Calculated properties

Within DFT-r2SCAN, ordered Cd0.25Zn0.75S [#160] (at 3 GPa) is found to have a static ε_r of 8.3.